Computed values

r2SCAN+rVV10 gives a Cl atom (bonded to 3 Ru of the surface) of reacted SiMe2Cl2 (split into C2H6ClSi (on O and Ru) and Cl (on Ru)) on Ru(0001), with a quarter layer of O in hcp hollows (2×2) (coverage 0.99 per nm²) (remark: other products may be lower) a closest Cl–Ru contact distance to the surface of 2.45 angstrom, a d_max(Cl–Ru) to the surface of 2.56 angstrom and a height h above the top non-H atom of the adsorbate-free slab of 0.8 angstrom.